Calculated properties

Formula  Space group  System  Method  Remark  Result  experiment
Sn2Ge2SSe3  Pm  +2% biaxial strain in the (001) plane  rev-vdW-DF2  -  ΔE vs. the undeformed cell 4.946 meV per atom; mean in-plane stress σ∥ (positive = tensile) 1.456 GPa  -
SnPb4S2Se3  Imm2  -  DFT-PBEsol  -  E_f -0.52 eV atom⁻¹  -
AcZn2PAs3N  Cm  -  DFT-r2SCAN  doubtful  electron effective mass 0.42 m0  -
Tl2ICl  Amm2  -0.5% biaxial strain in the (001) plane  r²SCAN+rVV10  without LO-TO splitting  highest optical phonon frequency at Γ 102 cm-1  -
Zn2Cd3SSe4  Imm2  (001)-plane biaxial strain: +0.75%  optB88-vdW  -  calculated lowest direct band-gap energy E_dir 0.701 eV  -
SbTe2  C2/m  -  DFT (LDA)  -  E_f -0.05 eV atom⁻¹  -
YTeH  P-6m2  -1.2% uniaxial strain along [0001]  r²SCAN+rVV10  -  ΔE vs. the undeformed cell 1.266 meV per atom; longitudinal stress in uniaxial tension (+) or compression (−) -1.677 GPa  -
B4 zinc monoxide  -  +1% axial strain in the [1-100] direction  DFT-HSE06  -  calculated lowest direct band-gap energy E_dir 2.342 eV  unstrained ZnO (P63mc): band gap = 3.2 eV (300 K)